HSE06+SOC predicts that the Si/SiSn (12.5% Sn) heterojunction, pseudomorphic on Si$_{0.875}$Sn$_{0.125}$(001) has a conduction-band edge of Si$_{0.875}$Sn$_{0.125}$ above that of Si of 0.283 eV, a valence-band edge of Si above that of Si$_{0.875}$Sn$_{0.125}$ of -0.162 eV, a theoretical energy gap of Si of 0.708 eV and a theoretical energy gap of Si$_{0.875}$Sn$_{0.125}$ of 0.829 eV. HSE06+SOC gives the InAlP (50% In)/InGaP (50% In) heterojunction, pseudomorphic on AlAs(001) a conduction-band edge of In$_{0.5}$Ga$_{0.5}$P above that of In$_{0.5}$Al$_{0.5}$P of 0.00890 eV, a valence-band edge of In$_{0.5}$Al$_{0.5}$P above that of In$_{0.5}$Ga$_{0.5}$P of -0.277 eV, a theoretical energy gap of In$_{0.5}$Al$_{0.5}$P of 2.19 eV and a theoretical energy gap of In$_{0.5}$Ga$_{0.5}$P of 1.93 eV.